{"compound": "layered perovskite O4Sr2V", "method": "DFT (r2SCAN)", "shear modulus [GPa]": 78, "Young's modulus [GPa]": 200}